Crystal & Symmetry & Case & Method & Remark & Result \\
\hline
Y3SnSe2 & C2/c & - & r2SCAN, from the optical spectrum & - & Drude plasma energy ħω_p 3.68 eV \\
As3 Co2 Mn3 Ru1 & Amm2 & - & r2SCAN, harmonic & - & highest frequency in the r²SCAN phonon dispersion 310 cm^-1; min. cell-doubling phonon freq. (r2SCAN, imaginary as negative) 16 cm^-1; upper bound over lower bound of the lowest forbidden phonon frequency range (DFT-r2SCAN, 1 if there is none) 1; harmonic vibrational heat capacity per unit volume at 298 K calculated with r2SCAN 2.826 MJ/(m³·K) \\
Mn1 O4 V1 & C2/c & temperature: 300 & Boltzmann equation in r2SCAN+U & without scattering by spins & average lattice thermal conductivity at 300 K (r2SCAN+U) 8.17 W m⁻¹ K⁻¹; lowest directional κL at 300 K (r2SCAN+U, phonon BTE) 4.49 W m⁻¹ K⁻¹; κ_lat anisotropy ratio (max/min) at 300 K from BTE calculations using r2SCAN with a Hubbard U correction 2.53 \\
Ga2 Si1 Te1 & I-42d & - & AMSET without the carriers' screening of phonons (r2SCAN's bands fitted to HSE06's, with spin-orbit coupling) & - & p-type Seebeck coefficient S (10¹⁹ cm⁻³, 900 K, AMSET) 402 μV/K; polar optical phonon scattering rate of holes in the pure crystal at 900 K 48.4 per ps; Fröhlich scattering fraction for holes in the impurity-free crystal at 900 K 85 %; p-type conductivity at p = 10¹⁹ cm⁻³ and 900 K (AMSET) 94 S/cm \\
O2 Sr1 Zn1 & Pnma & - & Meep, on r2SCAN with the gap of HSE06 & - & flat-lens zone efficiency η under 365 nm illumination 55.4 % \\
full-Heusler ScNi2Sn & - & - & r2SCAN+rVV10 & - & plasma frequency anisotropy ωp,mid/ωp,max along the principal axes 1; solar absorptivity of a planar surface 49 %; visible light transmittance of a film 200 nm thick 0.00 %; plasmonic quality factor −ε1/ε2 at 555 nm 0.04; 555 nm reflectivity 43 %; polarization-dependent reflectance difference (555 nm) 0 points \\
C2 Co1 N2 S2 & C2/m & - & r2SCAN with the gap of HSE06, with independent particles & - & film k at 248 nm 0.45; film refractive index at 248 nm 2.34 \\
Cu4 Mg1 Nd1 & F-43m & - & r²SCAN & - & volume 16.0 Å³/atom \\